Calculated properties

PBEsol ΔSCF on r2SCAN+rVV10 geometries run on p(2×2) asymmetric-dimer reconstruction of clean Ge(100), Si atom (in C4H12NSi; bonded to 2 H and N, and to Ge of the surface) of the adsorbed product of the step SiH2(NEt2)2 → SiH2(NEt2)* + NEt2*, coverage 0.78 × 10¹⁴ cm⁻² (remark: its lab check passed, but had no case like this; the product may have lower forms) finished: Si 2p3/2 binding energy (referenced to the vacuum level of the adsorbate-free surface, calibrated to one measured line) = 104.92 eV
RPBE ΔSCF on r2SCAN+rVV10 geometries run on distorted form of the adsorbate-free c-TaN(100) surface, Si atom (in ClSi; bonded to Cl, and to 2 N of the surface) of reacted SiCl2 (split into ClSi (on N and Ta) and Cl (on Ta)), coverage 0.65 × 10¹⁴ cm⁻² (remark: its lab check passed, but had no case like this; the thin slab distorts; the surface is metastable, as it has a lower form; includes a rearrangement of the slab; the slab is probably too thin, so it may be 0.4 eV off; other products may be lower) finished: Si 2p3/2 binding energy (referenced to the Fermi level, calibrated to one measured line) = 100.47 eV
PBEsol ΔSCF on r2SCAN+rVV10 geometries run on Si0.5Ge0.5(100)-(2×1):Cl with one Cl per dimer atom, surface Si atom (bonded to Si and 2 Ge, and to F of the adsorbate; 3.3 Å below the adsorbate-free surface's top heavy atom) beside reacted NF3 (split into FN (on Ge and Si), F (on Si) and F (on Ge)), coverage 0.82 × 10¹⁴ cm⁻² (remark: one random arrangement of the alloy; other products may be lower) finished: Si 2p3/2 binding energy (referenced to the vacuum level of the adsorbate-free surface, calibrated to one measured line) = 106.23 eV, ΔE_B(Si 2p3/2) relative to the substrate line = 0.87 eV
RPBE ΔSCF on r2SCAN+rVV10 geometries run on bare, unpassivated NiSi(010) (space group No. 62, Pnma setting, b shortest), Si atom (bonded to 4 O) of intact adsorbed Si(OEt)4, coverage 0.44 × 10¹⁴ cm⁻² (remark: its lab check passed, but had no case like this; the thin slab distorts; the surface is metastable, as it has a lower form) finished: Si 2p3/2 binding energy (referenced to the Fermi level, calibrated to one measured line) = 103.71 eV, ΔE_B(Si 2p3/2) relative to the substrate line = 4.04 eV
HSE06 ΔSCF on r2SCAN+rVV10 geometries run on clean Cu2O(111), Si atom (in H2ISi; bonded to 2 H and I, and to O of the surface) of reacted SiH2I2 (split into H2ISi (on Cu and O) and I (on Cu)), coverage 0.81 × 10¹⁴ cm⁻² (remark: its lab check passed, but had no case like this; another termination may be more stable; the surface is metastable, as it has a lower form; includes a rearrangement of the slab; other products may be lower; less sure, as electrons probably drifted into a level that the hole pulls down) finished: Si 2p3/2 binding energy (referenced to the vacuum level of the adsorbate-free surface, calibrated to one measured line) = 107.21 eV
PBEsol ΔSCF on r2SCAN+rVV10 geometries run on AlN(10-10), with one NH2 on each top Al and one H on each top N, Si atom (in Cl3Si; bonded to 3 Cl, and to 2 N of the surface) of the adsorbed product of the step N-H* + SiCl4 → N-SiCl3* + HCl, coverage 1.08 per nm² (remark: its lab check passed, but had no case like this; the product may have lower forms) finished: Si 2p3/2 binding energy (referenced to the vacuum level of the adsorbate-free surface, calibrated to one measured line) = 106.15 eV
r2SCAN ΔSCF on r2SCAN+rVV10 geometries run on p(2×2) asymmetric-dimer reconstruction of clean Si(100), surface Si atom (bonded to 3 Si, and to Mg of the adsorbate; 0.1 Å below the adsorbate-free surface's top heavy atom; one of 2 alike) beside the adsorbed product of the step MgCp2 → Mg(C5H5)* + C5H5*, coverage 0.85 × 10¹⁴ cm⁻² (remark: its lab check passed, but had no case like this; the product may have lower forms) finished: Si 2p3/2 binding energy (referenced to the vacuum level of the adsorbate-free surface, calibrated to one measured line) = 103.74 eV, ΔE_B(Si 2p3/2) relative to the substrate line = -0.50 eV, initial-state contribution to the Si 2p3/2 core-level shift relative to the substrate peak = -0.49 eV, final-state term of ΔE_B(Si 2p3/2) relative to the substrate peak = -0.01 eV
RPBE ΔSCF on r2SCAN+rVV10 geometries run on clean (001)-oriented C54 TiSi2 surface, surface Si atom (bonded to 2 Si and 4 Ti, and to Si of the adsorbate; 0.1 Å below the adsorbate-free surface's top heavy atom; one of 2 alike) beside reacted SiBr4 (split into Br2Si (on Si and Ti) and 2 × Br (on Ti)), coverage 0.64 × 10¹⁴ cm⁻² (remark: its lab check passed, but had no case like this; the thin slab distorts; the surface is metastable, as it has a lower form; other products may be lower) finished: Si 2p3/2 binding energy (referenced to the Fermi level, calibrated to one measured line) = 99.18 eV, ΔE_B(Si 2p3/2) relative to the substrate line = 0.10 eV
PBEsol ΔSCF on r2SCAN+rVV10 geometries run on bare β-Ga2O3(010), Si atom (in Cl2HSi; bonded to H and 2 Cl, and to O of the surface) of reacted SiHCl3 (split into Cl2HSi (on Ga and O) and Cl (on Ga)), coverage 0.73 per nm² (remark: its lab check passed, but had no case like this; the surface is metastable, as it has a lower form; other products may be lower) finished: Si 2p3/2 binding energy (referenced to the vacuum level of the adsorbate-free surface, calibrated to one measured line) = 108.90 eV
PBEsol ΔSCF on r2SCAN+rVV10 geometries run on clean 4H-SiC (11-20), surface Si atom (bonded to 3 C, and to C of the adsorbate; 0.1 Å above the adsorbate-free surface's top heavy atom) beside reacted InMe3 (split into CH3In (on C and Si), CH3 (on Si) and CH3 (on C)), coverage 0.93 × 10¹⁴ cm⁻² (remark: its lab check passed, but had no case like this; other products may be lower) finished: Si 2p3/2 binding energy (referenced to the vacuum level of the adsorbate-free surface, calibrated to one measured line) = 105.08 eV, ΔE_B(Si 2p3/2) relative to the substrate line = -0.49 eV
RPBE ΔSCF on r2SCAN+rVV10 geometries run on clean (111) surface of copper, Si atom (bonded to 4 O) of intact adsorbed Si(OMe)4, coverage 1.14 × 10¹⁴ cm⁻² (remark: its lab check passed, but had no case like this; the hole is probably overscreened in this small cell) finished: Si 2p3/2 binding energy (referenced to the Fermi level, calibrated to one measured line) = 102.90 eV
PBEsol ΔSCF on r2SCAN+rVV10 geometries run on fluorinated m-HfO2(001) with 7.6 bridging F/nm², Si atom (bonded to 4 H) of intact adsorbed SiH4, coverage 0.95 × 10¹⁴ cm⁻² (remark: its lab check passed, but had no case like this; one of several forms of this termination; the surface is metastable, as it has a lower form) finished: Si 2p3/2 binding energy (referenced to the vacuum level of the adsorbate-free surface, calibrated to one measured line) = 106.73 eV